Simulation summary

formula & case & functional & remark & segregation energy from a substitutional site in bulk Al3Sc (negative if bound) [eV] \\
\hline
Mn substituting for Al at the Σ3 (112)[1$\bar{1}$0] symmetric tilt grain boundary in L1_2 Al$_{3}$Sc & substitutional at an Al site 2.8 Å from the GB plane, one solute per 1.64 nm² & r2SCAN & not checked against measurements & -0.06 \\